Computed values

NaCuSe2 [Pnnm] | r2SCAN | mean Bader basin volume V_Bader of Na 9.7 Å3 | mean Bader basin volume V_Bader of Cu 13.9 Å3 | mean Bader basin volume V_Bader of Se 33.4 Å3
BaYb2CoO5 [Pnma] | r2SCAN+U | mean Bader basin volume V_Bader of Ba 22.3 Å3 | mean Bader basin volume V_Bader of Yb 11.9 Å3 | mean Bader basin volume V_Bader of Co 9.6 Å3 | mean Bader basin volume V_Bader of O 12.9 Å3
Y3Ni4Zn2 [C2/m] | r2SCAN | mean Bader basin volume V_Bader of Y 16.3 Å3 | mean Bader basin volume V_Bader of Ni 18.5 Å3 | mean Bader basin volume V_Bader of Zn 17.3 Å3
Ga2Gd4O9 [P21/c, no. 14] | r2SCAN | mean Bader basin volume V_Bader of Gd 14.8 Å3 | mean Bader basin volume V_Bader of Ga 9.6 Å3 | mean Bader basin volume V_Bader of O 15.4 Å3
SiPN3 [P21, no. 4] | r2SCAN | mean Bader basin volume V_Bader of Si 3.1 Å3 | mean Bader basin volume V_Bader of P 3.4 Å3 | mean Bader basin volume V_Bader of N 16.5 Å3
NbVRh6 [P4/mmm] | r2SCAN | mean Bader basin volume V_Bader of Nb 11.8 Å3 | mean Bader basin volume V_Bader of V 9.2 Å3 | mean Bader basin volume V_Bader of Rh 15.1 Å3
Al4Ga2Ag3 [P-1, no. 2] | r2SCAN | mean Bader basin volume V_Bader of Ag 19.7 Å3 | mean Bader basin volume V_Bader of Ga 18.0 Å3 | mean Bader basin volume V_Bader of Al 13.6 Å3
Al3Ti4Y2C3 [C2/c, no. 15] | r2SCAN | mean Bader basin volume V_Bader of Y 15.1 Å3 | mean Bader basin volume V_Bader of Ti 10.3 Å3 | mean Bader basin volume V_Bader of Al 23.8 Å3 | mean Bader basin volume V_Bader of C 14.7 Å3